First-principles data

Fe₂Co₅Ge [Pbam] by HSE06 → net moment 1.85 μB/atom
NbV₂Ga₂, (001) surface slab, ~10 Å thick ({110} of the parent tetragonal lattice) by HSE12s → net moment 0.71 μB/atom
Ti₂MoWCo₆Pt₆ [I4̄2m] by TM → net moment 0.43 μB/atom
Ti₅TaCo₆(0 1 0) surface [Cmmm], thickness t = 18.8 Å by r2SCAN (remark: doubtful) → net moment 0.39 μB/atom
EuCdSn(101̄0) surface [P6₃mc], thickness t = 16.9 Å by HSE06 → net moment 2.43 μB/atom
Co2PtNi2, (10-11) film, about 9 Å thick (on the ordered crystal's own axes), with Pd for the outermost Co by r2SCAN → net moment 0.98 μB/atom
Mn₃Ga₂Al₂(1 0 0) surface [C2/m], thickness t = 12.1 Å by PBEsol → net moment 1.01 μB/atom
Nb₂VS₆ [Cm] by r2SCAN+rVV10 → net moment 0.31 μB/atom
Mg2Co3CuO6 [Pm] by HSE06 (remark: not the ground state; doubtful) → net moment 0.67 μB/atom
NiMoO4 [Cmcm], (110) surface, 9.4 Å film by PBEsol → net moment 0.33 μB/atom
orthorhombic CaFeO₃ by PBEsol → net moment 0.63 μB/atom
Pt, (111) surface slab, approximately 9 Å thick, with Ni on the outermost Pt sites by HSE06 (remark: doubtful: the cells may be in different spin or electronic states, so their differences needn't come from the stated change) → net moment 0.71 μB/atom
MnAl, (100) surface slab, ≈8-Å-thick layer with the outermost Al substituted by Sn, indices in the ordered crystal's lattice basis by HSE06 → net moment 1.77 μB/atom
SrCaCu2Cl8 [I422] by HSE06 → net moment 0.17 μB/atom
Cu₄ZnCoPb₂Se₈ [Amm2] by HSE06 → net moment 0.15 μB/atom
WB, (100) surface slab, approximately 10 Å thick, with V on the outermost W sites by HSE06 → net moment 0.23 μB/atom
RhPd₄Ni₄ [I4/mmm] by r2SCAN → net moment 0.68 μB/atom
Ti₂V₂C₃(0 1 0) surface [C2/m], thickness t = 6.0 Å by HSE06 → net moment 0.28 μB/atom
pyroxene-type FeGeO₃ by HSE06 → net moment 0.80 μB/atom
ZrSc₃Co₈Al₄ [Pm3̄m] by HSE12s (remark: doubtful) → net moment 0.68 μB/atom
MnSbTe [P3m1] by rVV10 → net moment 0.90 μB/atom
GdCrO₃(0 0 1) surface [Pnma], thickness t = 10.5 Å by PBEsol (remark: not the ground state) → net moment 2.00 μB/atom
NaNiO₂ [P2₁/c] by r2SCAN+rVV10 → net moment 0.25 μB/atom
RbCrI₃(1 0 0) surface [C2/m], thickness t = 20.4 Å by HSE12 → net moment 0.80 μB/atom
Fe₇Ir(1 0 0) surface [I4/mmm], thickness t = 8.0 Å by PBEsol → net moment 2.31 μB/atom
BaHo₂PdO₅(1 0 1) surface [P4/mbm], thickness t = 4.3 Å by PBEsol → net moment 0.89 μB/atom
Fe₅Co₄(1 0 0) surface [I4/mmm], thickness t = 8.4 Å by PBEsol → net moment 2.25 μB/atom
Ta₂CrS₆ [P3̄1m] by SCAN+rVV10 → net moment 0.22 μB/atom
Ir₂Co₃Ag(112̄0) surface [P3m1], thickness t = 6.6 Å by PBEsol → net moment 1.06 μB/atom
Ag₂CrBr₆ [R3̄], 2D form, 1 monolayer by MGGAC → net moment 0.22 μB/atom
MnNiSe2 [P-3m1] by PBEsol → net moment 0.78 μB/atom
RuCo₂Ni₃Al₆(1 0 0) surface [P2/m], thickness t = 12.1 Å by HSE06 → net moment 0.29 μB/atom